crystal  case  theory  remark  ¹⁷O C_Q [MHz]  asymmetry ηQ of the quadrupole coupling tensor
reduced-density amorphous InGaZnO₄ (ρ = 4.75 g cm⁻³)  O atom (bonded to 2 In and 2 Zn; 3.61 Å from the defect) at an O vacancy holding two H (charge +2; as one H on metal and a hydroxyl; the missing O was bonded to 2 In, 1 Ga and 1 Zn; nearest metals Zn at 2.0 Å, Ga at 2.1 Å, In at 2.6 Å, In at 2.7 Å and Ga at 3.3 Å)  r²SCAN  such values missed their lab check; a learned potential made the glass  1.96  0.67